Calculated properties

## amorphous mixed oxide of indium, gallium and zinc in the atomic proportions 1:3:6, H on metal at an O vacancy holding one H (charge +1)
LAK on r²SCAN geometries results
remark: such values missed their lab check, which had only other elements; a learned potential made the glass; some sites include a lasting rearrangement of the glass
size of the quadrupole coupling C_Q of ²H (mean over 12 sites): 0.059 MHz
size of the quadrupole coupling C_Q of ²H (lowest of 12 sites): 0.027 MHz
size of the quadrupole coupling C_Q of ²H (highest of 12 sites): 0.093 MHz
scatter (1σ) of the size of the quadrupole coupling C_Q of ²H (over 12 sites): 0.020 MHz

## amorphous indium gallium oxide with an atomic In:Ga ratio of 1:2, H on metal at an O vacancy holding one H (charge +1)
HSE06 on r²SCAN geometries results
remark: such values missed their lab check, which had only other elements; a learned potential made the glass; some sites include a lasting rearrangement of the glass
size of the quadrupole coupling C_Q of ²H (mean over 6 sites): 0.057 MHz
size of the quadrupole coupling C_Q of ²H (lowest of 6 sites): 0.041 MHz
size of the quadrupole coupling C_Q of ²H (highest of 6 sites): 0.071 MHz
scatter (1σ) of the size of the quadrupole coupling C_Q of ²H (over 6 sites): 0.011 MHz

## amorphous indium zinc oxide with an atomic In:Zn ratio of 5:1, hydroxyl's H at interstitial H (charge +1)
DFT-r2SCAN results
remark: such values missed their lab check, which had only other elements; a learned potential made the glass
size of the quadrupole coupling C_Q of ²H (mean over 8 sites): 0.226 MHz
size of the quadrupole coupling C_Q of ²H (lowest of 8 sites): 0.176 MHz
size of the quadrupole coupling C_Q of ²H (highest of 8 sites): 0.308 MHz
scatter (1σ) of the size of the quadrupole coupling C_Q of ²H (over 8 sites): 0.045 MHz

## amorphous mixed oxide of indium, gallium and zinc in the atomic proportions 1:4:1, hydroxyl's H at interstitial H (charge -1; with two electrons trapped on metals)
LAK on r²SCAN geometries results
remark: such values missed their lab check, which had only other elements; a learned potential made the glass; some sites may ionize in a larger cell; some sites include a lasting rearrangement of the glass; most sites are probably less stable than at charge +1
size of the quadrupole coupling C_Q of ²H (mean over 8 sites): 0.230 MHz
size of the quadrupole coupling C_Q of ²H (lowest of 8 sites): 0.198 MHz
size of the quadrupole coupling C_Q of ²H (highest of 8 sites): 0.296 MHz
scatter (1σ) of the size of the quadrupole coupling C_Q of ²H (over 8 sites): 0.041 MHz

## amorphous mixed oxide of indium, gallium and zinc in the atomic proportions 1:1:4, hydroxyl's H at interstitial H (charge +1)
HSE06 on r²SCAN geometries results
remark: such values missed their lab check, which had only other elements; a learned potential made the glass; some sites include a lasting rearrangement of the glass
size of the quadrupole coupling C_Q of ²H (mean over 15 sites): 0.227 MHz
size of the quadrupole coupling C_Q of ²H (lowest of 15 sites): 0.165 MHz
size of the quadrupole coupling C_Q of ²H (highest of 15 sites): 0.298 MHz
scatter (1σ) of the size of the quadrupole coupling C_Q of ²H (over 15 sites): 0.039 MHz
size of the quadrupole coupling C_Q of ²H (mean over the 3 sites where its O is bonded to 1 Ga and 2 Zn): 0.204 MHz
size of the quadrupole coupling C_Q of ²H (mean over the 4 sites where its O is bonded to 1 In and 2 Zn): 0.227 MHz

## amorphous indium gallium oxide with an atomic In:Ga ratio of 1:1, hydroxyl's H at interstitial H (charge +1)
HSE06 on r²SCAN geometries results
remark: such values missed their lab check, which had only other elements; a learned potential made the glass; some sites include a lasting rearrangement of the glass
size of the quadrupole coupling C_Q of ²H (mean over 16 sites): 0.226 MHz
size of the quadrupole coupling C_Q of ²H (lowest of 16 sites): 0.122 MHz
size of the quadrupole coupling C_Q of ²H (highest of 16 sites): 0.291 MHz
scatter (1σ) of the size of the quadrupole coupling C_Q of ²H (over 16 sites): 0.047 MHz
size of the quadrupole coupling C_Q of ²H (mean over the 3 sites where its O is bonded to 2 In): 0.242 MHz
size of the quadrupole coupling C_Q of ²H (mean over the 5 sites where its O is bonded to 2 In and 1 Ga): 0.240 MHz

## amorphous gallium zinc oxide with an atomic Ga:Zn ratio of 1:2, H on metal at interstitial H (charge -1)
LAK on r²SCAN geometries results
remark: such values missed their lab check, which had only other elements; a learned potential made the glass; some sites include a lasting rearrangement of the glass; most sites probably have a lower form
size of the quadrupole coupling C_Q of ²H (mean over 8 sites): 0.061 MHz
size of the quadrupole coupling C_Q of ²H (lowest of 8 sites): 0.042 MHz
size of the quadrupole coupling C_Q of ²H (highest of 8 sites): 0.083 MHz
scatter (1σ) of the size of the quadrupole coupling C_Q of ²H (over 8 sites): 0.011 MHz

## low-density amorphous InGaZnO4 (5.24 g/cm³), H on metal at an O vacancy holding one H (charge -1; with two electrons trapped on metals)
LAK on r²SCAN geometries results
remark: such values missed their lab check, which had only other elements; a learned potential made the glass; some sites may ionize in a larger cell; some sites include a lasting rearrangement of the glass; most sites are probably less stable than at charge +1
size of the quadrupole coupling C_Q of ²H (mean over 24 sites): 0.071 MHz
size of the quadrupole coupling C_Q of ²H (lowest of 24 sites): 0.042 MHz
size of the quadrupole coupling C_Q of ²H (highest of 24 sites): 0.098 MHz
scatter (1σ) of the size of the quadrupole coupling C_Q of ²H (over 24 sites): 0.015 MHz
size of the quadrupole coupling C_Q of ²H (mean over the 4 sites where it's bonded to 1 Ga): 0.081 MHz
size of the quadrupole coupling C_Q of ²H (mean over the 9 sites where it's bonded to 1 Ga and 1 Zn): 0.073 MHz

## amorphous In-Ga-Zn oxide (In:Ga:Zn = 2:1:2), H on metal at an O vacancy holding one H (charge +1)
HSE06 on r²SCAN geometries results
remark: such values missed their lab check, which had only other elements; a learned potential made the glass; some sites include a lasting rearrangement of the glass
size of the quadrupole coupling C_Q of ²H (mean over 12 sites): 0.060 MHz
size of the quadrupole coupling C_Q of ²H (lowest of 12 sites): 0.040 MHz
size of the quadrupole coupling C_Q of ²H (highest of 12 sites): 0.089 MHz
scatter (1σ) of the size of the quadrupole coupling C_Q of ²H (over 12 sites): 0.015 MHz

## amorphous In-Ga oxide (In:Ga = 3:1), hydroxyl's H at interstitial H (charge +1)
LAK on r²SCAN geometries results
remark: such values missed their lab check, which had only other elements; a learned potential made the glass; some sites aren't minima in HSE06; some sites include a lasting rearrangement of the glass
size of the quadrupole coupling C_Q of ²H (mean over 16 sites): 0.231 MHz
size of the quadrupole coupling C_Q of ²H (lowest of 16 sites): 0.135 MHz
size of the quadrupole coupling C_Q of ²H (highest of 16 sites): 0.288 MHz
scatter (1σ) of the size of the quadrupole coupling C_Q of ²H (over 16 sites): 0.042 MHz
size of the quadrupole coupling C_Q of ²H (mean over the 4 sites where its O is bonded to 2 In and 1 Ga): 0.213 MHz
size of the quadrupole coupling C_Q of ²H (mean over the 9 sites where its O is bonded to 3 In): 0.229 MHz

## amorphous Ga2O3, hydroxyl's H at interstitial H (charge +1)
HSE06 on r²SCAN geometries results
remark: such values missed their lab check, which had only other elements; a learned potential made the glass; some sites include a lasting rearrangement of the glass
size of the quadrupole coupling C_Q of ²H (mean over 16 sites): 0.242 MHz
size of the quadrupole coupling C_Q of ²H (lowest of 16 sites): 0.173 MHz
size of the quadrupole coupling C_Q of ²H (highest of 16 sites): 0.293 MHz
scatter (1σ) of the size of the quadrupole coupling C_Q of ²H (over 16 sites): 0.045 MHz

## amorphous mixed oxide of indium, gallium and zinc in the atomic proportions 4:1:1, hydroxyl's H at interstitial H (charge +1)
LAK on r²SCAN geometries results
remark: such values missed their lab check, which had only other elements; a learned potential made the glass; some sites aren't minima in HSE06; some sites include a lasting rearrangement of the glass
size of the quadrupole coupling C_Q of ²H (mean over the 5 sites where its O is bonded to 3 In): 0.237 MHz